| compound | symmetry | case | method | remark | defect formation energy [eV] |
|---|---|---|---|---|---|
| Al$_{6}$PAs$_{5}$ | Cm | Al$_\text{As}$ (q = 0) (site 2 of 3), 36-atom cell, chemical potentials of the pure elements | rSCAN | doubtful: it includes the strain energy of another functional's geometry | 4.2 |